a Ga vacancy near the interface of HfO2 on GaN(0001), 1.6 Å into the GaN from interface 2, the N face, (000-1), of GaN against HfO2, at a site bonded to 4 N
functional: HSE06 hybrid DFT
remark: one site in one model; a metastable level; the defect moves or rebonds away from this site; includes a wider rearrangement of the stack; not converged with the cell's size; this method missed its lab check
+4/+3 CTL relative to the GaN VBM: 1.28 eV
distance below the GaN CBM of the Fermi level at which charge states +4 and +3 have equal formation energy: 1.93 eV
+4/+3 trap level above the valence band edge of amorphous HfO2: 1.95 eV
depth of the (+4/+3) defect level below the conduction band edge of amorphous HfO2: 3.61 eV

H_i near the SiO2/GaN(1-100) interface, 4.6 Å into the amorphous SiO2 from interface 1, bonded to 1 O at charge +1, bonded to 1 Si at charge -1
functional: HISS
remark: one site in one model; a metastable level in HSE06; its depth differs with its charge; the same calculation in HSE06 missed its lab check
0/-1 CTL relative to the GaN VBM: 3.24 eV

a Ga vacancy with added 2 H near the interface of pseudomorphic Al0.25Ga0.75N on GaN(0001), 4.2 Å into the Al0.25Ga0.75N from interface 1, the Ga face, (0001), of GaN against Al0.25Ga0.75N
functional: TASK
remark: one site in one model; the same calculation in HSE06 missed its lab check
0/-1 CTL relative to the GaN VBM: 0.67 eV

H_i near the Al2SiO5/GaN(0001) interface, 2.3 Å into the amorphous Al2SiO5 from interface 2, the N face, (000-1), of GaN against Al2SiO5, bonded to 2 O at charge +1, bonded to 1 Al at charge -1
functional: HISS
remark: one site in one model; the same calculation in HSE06 missed its lab check
+1/-1 CTL relative to the GaN VBM: 3.06 eV

interstitial O near the interface of Al2O3 on GaN(0001), 5.4 Å into the GaN from interface 2, the N face, (000-1), of GaN against Al2O3, bonded to 4 Ga at charge +2, bonded to 2 Ga + 1 N at charge 0
functional: HSE06 hybrid DFT
remark: one site in one model; includes a wider rearrangement of the stack; the defect moves or rebonds away from this site; this method missed its lab check
+2/+1 CTL relative to the GaN VBM: 1.39 eV
distance below the GaN CBM of the Fermi level at which charge states +2 and +1 have equal formation energy: 1.82 eV
+2/+1 trap level above the valence band edge of amorphous Al2O3: 2.88 eV
depth of the (+2/+1) defect level below the conduction band edge of amorphous Al2O3: 2.56 eV
+1/0 CTL relative to the GaN VBM: 1.66 eV
distance below the GaN CBM of the Fermi level at which charge states +1 and 0 have equal formation energy: 1.55 eV

N dangling bond (backed by three Ga) with added OH near the interface of Si3N4 on the polar faces of GaN, 1.0 Å into the GaN from interface 2, the N face, (000-1), of GaN against Si3N4
functional: r2SCAN meta-GGA
remark: one site in one model; one charge is only metastable; the glass itself may hold the carrier; a lower structure may be missing; a nearby site is lower; a lower state of another sort isn't counted; its depth differs with its charge; the same calculation in HSE06 missed its lab check
+1/0 CTL relative to the GaN VBM: -0.09 eV

V_Ga near the interface of pseudomorphic Al0.5Ga0.5N on GaN(0001), 1.0 Å into the Al0.5Ga0.5N from interface 2, the N face, (000-1), of GaN against Al0.5Ga0.5N, at a site bonded to 4 N
functional: HSE06 hybrid DFT
remark: one site in one model; this method missed its lab check
0/-1 CTL relative to the GaN VBM: 1.28 eV
distance below the GaN CBM of the Fermi level at which charge states 0 and -1 have equal formation energy: 1.93 eV
0/-1 CTL relative to the Al0.5Ga0.5N VBM: 1.64 eV
distance below the Al0.5Ga0.5N CBM of the Fermi level at which charge states 0 and -1 have equal formation energy: 2.50 eV
-1/-2 CTL relative to the GaN VBM: 1.73 eV
distance below the GaN CBM of the Fermi level at which charge states -1 and -2 have equal formation energy: 1.49 eV